Calculated properties

## amorphous TiO2 with 4.1 OH per 100 Å² of surface, tricarbonyl(trimethylenemethane)ruthenium adsorbed on a full inhibitor layer of 3-hexyne (bound by hexyne + H* → C6H11*; 2.7 per nm²), less one molecule per cell,, in-plane cell area 1.46 nm²
r2SCAN+rVV10 results
remark: one patch of a glass that a learned potential made
nearest-neighbor distance from the molecule's H to surface Ti: 3.23 angstrom
precursor Ru height relative to the top of the undisturbed layer (highest heavy atom): 0.1 angstrom
Bader charge of the adsorbate: -0.01 e